{"formula": "SiH2 adsorbed on silicon (100)-(2×1) terminated with one H per dimer atom", "case": "coverage 0.85 per nm², intact", "xc": "r²SCAN+rVV10", "remark": "at best metastable, as a reacted form is lower in r2SCAN+rVV10", "distortion energy of the surface on adsorption [eV]": 0.36, "molecular deformation energy on adsorption [eV]": 0.02, "adsorbate-slab interaction energy, excluding deformation energies [eV]": -1.60, "nonlocal dispersion component of E_ads [eV]": -0.17, "change in zero-point vibrational energy on adsorption [eV]": 0.12, "top harmonic vibrational wavenumber of the adsorbate [cm-1]": 2058}
{"formula": "1-methoxy-2-methyl-2-propanol adsorbed on hydroxylated α-Al2O3(0001), with 15.3 bridging OH per nm²", "case": "coverage 0.73 per nm², intact", "xc": "r²SCAN+rVV10", "distortion energy of the surface on adsorption [eV]": 0.07, "molecular deformation energy on adsorption [eV]": 0.07, "adsorbate-slab interaction energy, excluding deformation energies [eV]": -1.18, "nonlocal dispersion component of E_ads [eV]": -0.38}
{"formula": "Si(nPr)(OMe)3 adsorbed on hydroxylated monoclinic ZrO2(-111), with 4.5 bridging OH per nm²", "case": "coverage 0.75 per nm², intact", "xc": "r²SCAN+rVV10", "remark": "a bond of the surface opens", "distortion energy of the surface on adsorption [eV]": 0.77, "molecular deformation energy on adsorption [eV]": 3.19, "adsorbate-slab interaction energy, excluding deformation energies [eV]": -6.26, "nonlocal dispersion component of E_ads [eV]": -0.82}
{"formula": "atomic O adsorbed on Si0.5Ge0.5(100), with OH on each dimer's Si and H on its Ge, on alternate sides of the row", "case": "coverage 0.82 per nm²", "xc": "r²SCAN+rVV10", "remark": "one random arrangement of the alloy; a bond of the surface opens", "distortion energy of the surface on adsorption [eV]": 1.13, "adsorbate-slab interaction energy, excluding deformation energies [eV]": -7.87, "nonlocal dispersion component of E_ads [eV]": -0.06, "change in zero-point vibrational energy on adsorption [eV]": 0.09, "top harmonic vibrational wavenumber of the adsorbate [cm-1]": 989}
{"formula": "CO adsorbed on bare α-quartz SiO2(0001), closed by siloxane bridges", "case": "coverage 0.70 per nm², intact", "xc": "r²SCAN+rVV10", "distortion energy of the surface on adsorption [eV]": 0.00, "molecular deformation energy on adsorption [eV]": 0.00, "adsorbate-slab interaction energy, excluding deformation energies [eV]": -0.13, "nonlocal dispersion component of E_ads [eV]": -0.08, "change in zero-point vibrational energy on adsorption [eV]": 0.02, "top harmonic vibrational wavenumber of the adsorbate [cm-1]": 2191}
{"formula": "NMe3 adsorbed on a free monolayer of MoS2", "case": "coverage 0.72 per nm², intact", "xc": "r²SCAN+rVV10", "distortion energy of the surface on adsorption [eV]": 0.00, "molecular deformation energy on adsorption [eV]": 0.00, "adsorbate-slab interaction energy, excluding deformation energies [eV]": -0.48, "nonlocal dispersion component of E_ads [eV]": -0.30}
{"formula": "Hf(NEt2)4 adsorbed on TiN(111), with a full layer of O in the places of the next N", "case": "coverage 0.68 per nm², intact", "xc": "r²SCAN+rVV10", "remark": "an idealized termination; a bond of the surface opens", "distortion energy of the surface on adsorption [eV]": 1.52, "molecular deformation energy on adsorption [eV]": 1.10, "adsorbate-slab interaction energy, excluding deformation energies [eV]": -4.64, "nonlocal dispersion component of E_ads [eV]": -1.05}
{"formula": "AlMe3 adsorbed on θ-TaN(0001), with a full layer of NH in the places of the next N", "case": "coverage 1.12 per nm², intact", "xc": "r²SCAN+rVV10", "remark": "an idealized termination", "distortion energy of the surface on adsorption [eV]": 0.81, "molecular deformation energy on adsorption [eV]": 0.79, "adsorbate-slab interaction energy, excluding deformation energies [eV]": -2.50, "nonlocal dispersion component of E_ads [eV]": -0.46}
{"formula": "XeF2/wz-ZnO(10-10), hydroxylated (terminal OH: 3.0 nm⁻², bridging OH: 3.0 nm⁻², H2O: 3.0 nm⁻²)", "case": "coverage 0.75 per nm², intact", "xc": "r²SCAN+rVV10", "remark": "at best metastable, as a reacted form is lower in r2SCAN+rVV10", "distortion energy of the surface on adsorption [eV]": 0.04, "molecular deformation energy on adsorption [eV]": 0.01, "adsorbate-slab interaction energy, excluding deformation energies [eV]": -0.55, "nonlocal dispersion component of E_ads [eV]": -0.22, "change in zero-point vibrational energy on adsorption [eV]": 0.01, "top harmonic vibrational wavenumber of the adsorbate [cm-1]": 534}
{"formula": "3-hexyne adsorbed on amorphous HfO2 with 6.7 OH per nm²", "case": "coverage 0.84 per nm², intact", "xc": "r²SCAN+rVV10", "remark": "one small patch, and a learned potential made the glass", "distortion energy of the surface on adsorption [eV]": 0.14, "molecular deformation energy on adsorption [eV]": 0.04, "adsorbate-slab interaction energy, excluding deformation energies [eV]": -1.16, "nonlocal dispersion component of E_ads [eV]": -0.58}
{"formula": "RuCp2 adsorbed on 4H-SiC(0001), with one H on each top Si atom", "case": "coverage 1.02 per nm², intact", "xc": "r²SCAN+rVV10", "distortion energy of the surface on adsorption [eV]": 0.00, "molecular deformation energy on adsorption [eV]": 0.00, "adsorbate-slab interaction energy, excluding deformation energies [eV]": -0.36, "nonlocal dispersion component of E_ads [eV]": -0.33}
{"formula": "SiMe3(NMe2) adsorbed on bare In0.5Ga0.5As(110)", "case": "coverage 0.69 per nm², intact", "xc": "r²SCAN+rVV10", "remark": "the alloy is an ordered stand-in", "distortion energy of the surface on adsorption [eV]": 0.19, "molecular deformation energy on adsorption [eV]": 0.19, "adsorbate-slab interaction energy, excluding deformation energies [eV]": -1.53, "nonlocal dispersion component of E_ads [eV]": -0.46}
{"formula": "N2 adsorbed on amorphous Si3N4 with 4.3 NH2 and 4.3 NH per nm²", "case": "coverage 0.86 per nm², intact", "xc": "r²SCAN+rVV10", "remark": "one small patch, and a learned potential made the glass; the surface is metastable, as it has a lower form", "distortion energy of the surface on adsorption [eV]": 0.00, "molecular deformation energy on adsorption [eV]": 0.00, "adsorbate-slab interaction energy, excluding deformation energies [eV]": -0.17, "nonlocal dispersion component of E_ads [eV]": -0.10, "change in zero-point vibrational energy on adsorption [eV]": 0.02, "top harmonic vibrational wavenumber of the adsorbate [cm-1]": 2429}
{"formula": "CHF3 adsorbed on bare β-Ga2O3(010)", "case": "coverage 0.73 per nm², intact", "xc": "r²SCAN+rVV10", "remark": "the surface is metastable, as it has a lower form", "distortion energy of the surface on adsorption [eV]": 0.06, "molecular deformation energy on adsorption [eV]": 0.06, "adsorbate-slab interaction energy, excluding deformation energies [eV]": -0.82, "nonlocal dispersion component of E_ads [eV]": -0.21, "change in zero-point vibrational energy on adsorption [eV]": 0.03, "top harmonic vibrational wavenumber of the adsorbate [cm-1]": 3155}
{"formula": "TiCl4 on an initially clean TiO2(101) surface, anatase polymorph", "case": "coverage 0.86 per nm², intact", "xc": "r²SCAN+rVV10", "distortion energy of the surface on adsorption [eV]": 2.60, "molecular deformation energy on adsorption [eV]": 3.98, "adsorbate-slab interaction energy, excluding deformation energies [eV]": -8.36, "nonlocal dispersion component of E_ads [eV]": -0.61, "change in zero-point vibrational energy on adsorption [eV]": 0.04, "top harmonic vibrational wavenumber of the adsorbate [cm-1]": 456}
{"formula": "TaCl5 adsorbed on bare Ir(111)", "case": "coverage 0.98 per nm², intact", "xc": "r²SCAN+rVV10", "distortion energy of the surface on adsorption [eV]": 0.37, "molecular deformation energy on adsorption [eV]": 3.31, "adsorbate-slab interaction energy, excluding deformation energies [eV]": -6.52, "nonlocal dispersion component of E_ads [eV]": -1.01, "change in zero-point vibrational energy on adsorption [eV]": 0.03, "top harmonic vibrational wavenumber of the adsorbate [cm-1]": 355}
{"formula": "CoCp(CO)2 adsorbed on bare Cu2O(111)", "case": "coverage 0.81 per nm², intact", "xc": "r²SCAN+rVV10", "remark": "the surface is metastable, as it has a lower form; a bond of the surface opens", "distortion energy of the surface on adsorption [eV]": 3.01, "molecular deformation energy on adsorption [eV]": 2.43, "adsorbate-slab interaction energy, excluding deformation energies [eV]": -7.28, "nonlocal dispersion component of E_ads [eV]": -0.67}
{"formula": "HBr on an amorphous Si2N2O substrate functionalized with NH2 (1.7/nm²), OH (3.4/nm²) and NH (3.4/nm²)", "case": "coverage 0.85 per nm², intact", "xc": "r²SCAN+rVV10", "remark": "one small patch, and a learned potential made the glass; the surface is metastable, as it has a lower form; at best metastable, as a reacted form is lower in r2SCAN+rVV10", "distortion energy of the surface on adsorption [eV]": 0.08, "molecular deformation energy on adsorption [eV]": 0.07, "adsorbate-slab interaction energy, excluding deformation energies [eV]": -0.66, "nonlocal dispersion component of E_ads [eV]": -0.16, "change in zero-point vibrational energy on adsorption [eV]": 0.04, "top harmonic vibrational wavenumber of the adsorbate [cm-1]": 1780}
{"formula": "N2O adsorbed on bare InP(110)", "case": "coverage 0.68 per nm², intact", "xc": "r²SCAN+rVV10", "remark": "at best metastable, as a reacted form is lower in r2SCAN+rVV10", "distortion energy of the surface on adsorption [eV]": 0.01, "molecular deformation energy on adsorption [eV]": 0.00, "adsorbate-slab interaction energy, excluding deformation energies [eV]": -0.40, "nonlocal dispersion component of E_ads [eV]": -0.14, "change in zero-point vibrational energy on adsorption [eV]": 0.02, "top harmonic vibrational wavenumber of the adsorbate [cm-1]": 2370}
{"formula": "HCHO on bare CoSi2(111) terminated by a Si-Co-Si trilayer", "case": "coverage 0.91 per nm², intact", "xc": "r²SCAN+rVV10", "distortion energy of the surface on adsorption [eV]": 0.23, "molecular deformation energy on adsorption [eV]": 2.58, "adsorbate-slab interaction energy, excluding deformation energies [eV]": -4.41, "nonlocal dispersion component of E_ads [eV]": -0.21, "change in zero-point vibrational energy on adsorption [eV]": 0.10, "top harmonic vibrational wavenumber of the adsorbate [cm-1]": 3106}
{"formula": "NH2 adsorbed on AlN(0001), with NH2 on three in four of the top Al atoms and NH3 on the rest", "case": "coverage 1.00 per nm², intact", "xc": "r²SCAN+rVV10", "remark": "the slab has an unscreened polarization field", "distortion energy of the surface on adsorption [eV]": 0.04, "molecular deformation energy on adsorption [eV]": 0.00, "adsorbate-slab interaction energy, excluding deformation energies [eV]": -0.27, "nonlocal dispersion component of E_ads [eV]": -0.09, "change in zero-point vibrational energy on adsorption [eV]": 0.07, "top harmonic vibrational wavenumber of the adsorbate [cm-1]": 3462}
{"formula": "EtCOOH adsorbed on bare Cu(111)", "case": "coverage 1.14 per nm², intact", "xc": "r²SCAN+rVV10", "distortion energy of the surface on adsorption [eV]": 0.05, "molecular deformation energy on adsorption [eV]": 0.08, "adsorbate-slab interaction energy, excluding deformation energies [eV]": -0.85, "nonlocal dispersion component of E_ads [eV]": -0.29}